Within r2SCAN, monoclinic PtIrGeSi (#6) (-1.5% biaxial strain parallel to (010)) is found to have a longest Pt bond length in the first coordination shell of 3.018 Å and a lattice strain perpendicular to the (010) planes of 1.446 %.
Pt2Ni3B2 (C2/m) (at 1.5 GPa) was studied in r2SCAN, where its longest Pt bond length in the first coordination shell equals 2.217 Å and its change in cell volume equals -0.592 %.
triclinic CrPt$_{4}$ (#2) (-2.4% biaxial strain parallel to (100)) was studied in PBEsol, where its longest Pt bond length in the first coordination shell equals 2.831 Å and its lattice strain perpendicular to the (100) planes equals 2.590 %.
orthorhombic Nb$_{2}$PtPd$_{3}$ (#25) (-1.5% biaxial strain parallel to (100)) was studied in r2SCAN, where its longest Pt bond length in the first coordination shell equals 2.872 Å and its lattice strain perpendicular to the (100) planes equals 1.679 %.
monoclinic IrPt$_{2}$PdSi$_{4}$ (#6) (+2% biaxial strain parallel to (010)) was studied in r2SCAN, where its longest Pt bond length in the first coordination shell equals 2.986 Å and its lattice strain perpendicular to the (010) planes equals -2.466 %.
Within r2SCAN, orthorhombic Ta$_{2}$RuPt (#65) is found to have a longest Pt bond length in the first coordination shell of 2.921 Å.
orthorhombic Ti$_{2}$W$_{2}$Co$_{2}$NiPt (#65) was studied in r2SCAN, where its longest Pt bond length in the first coordination shell equals 2.801 Å.
Within r2SCAN, Mo2IrAg2Pt3 (Pmm2) (-3% uniaxial strain along [001]) is found to have a longest Pt bond length in the first coordination shell of 2.830 Å and an avg. transverse strain ε$_{T}$ of 0.988 %.
monoclinic Pt$_{2}$Ni$_{3}$Al$_{5}$ (#10) (uniaxial strain ∥ [001]: -1.2%) was studied in r2SCAN, where its longest Pt bond length in the first coordination shell equals 3.025 Å and its avg. transverse strain ε$_{T}$ equals 0.515 %.
Within r2SCAN, PtCuAl (Imma) is found to have a longest Pt bond length in the first coordination shell of 3.065 Å.
monoclinic PtTaF$_{6}$ (#12) (-2.4% biaxial strain parallel to (100)) was studied in r²SCAN+rVV10, where its longest Pt bond length in the first coordination shell equals 2.158 Å.
Within r2SCAN, monoclinic Zr$_{3}$Pt$_{2}$Si$_{4}$ (#12) (-0.75% biaxial strain parallel to (010)) is found to have a longest Pt bond length in the first coordination shell of 2.596 Å and a lattice strain perpendicular to the (010) planes of 0.739 %.